Sb-for-Si substitution at plane 5, site 1 (4-fold coordinated by Si) in a-Ti$_{0.50}$Si$_{0.50}$-on-Si contact sample 14 by HSE06+SOC => segregation energy from the bulk -0.19 eV, shift of the electron barrier -0.810 eV